DFT results

Crystal, Space group, Method, Theoretical bandgap [eV]
trigonal ordered In0.375Al0.625N, "P3m1, #156", LDA, 0.49